Computed values

We ran r2SCAN meta-GGA on Co5AgS8 (F-43m) and found that its mean phonon frequency (Ag) is 118 cm-1, its mean phonon frequency (Co) is 226 cm-1 and its mean phonon frequency (S) is 294 cm-1.

We ran r2SCAN+rVV10 on MnBa2As2 (Ibam) and found that its volume is 30.5 Å³/atom.